Simulation summary

| Compound | Space group | System | Method | Remark | Result |
|---|---|---|---|---|---|
| isolated neutral B–Kr atom pair | - | putative electronic ground state | scalar-relativistic r2SCAN | - | E(next) − E(lowest) for the electron configurations found at R = 0.2 Å 0.97 eV; E(next) − E(lowest) for the electron configurations found at R = 0.25 Å 0.85 eV; E(next) − E(lowest) for the electron configurations found at R = 0.3 Å 0.88 eV; E(next) − E(lowest) for the electron configurations found at R = 0.7 Å 0.79 eV; E(next) − E(lowest) for the electron configurations found at R = 0.8 Å 0.18 eV; E(next) − E(lowest) for the electron configurations found at R = 0.9 Å 0.72 eV |
| 4H-SiC | P63mc | interstitial Ag, net spin 1 μB at charge 0 and 0 μB at charge -1, in a metastable form at charge -1 | DD-r2SCAN | one charge is never the lowest (negative U) | ΔQ (0/-1) 1.48 amu^½ Å; largest atomic displacement between the 0 and -1 charge states 0.11 Å |